| formula | space group | system | functional | total magnetic moment per cell [Bohr magnetons] | max. atomic spin moment ms [Bohr magnetons] |
|---|---|---|---|---|---|
| Mg2Cd3S4Te | I-4m2 | Cu substituting for Mg, 25% Cu | r2SCAN+D3(BJ)-ATM | 1 | 0.367 |